DFT results

At the hybrid DFT (HSE06) level, the (010) surface of In4AlAs5 (Cm) (6.5 Å film) shows a calculated Eg of 1.10 eV.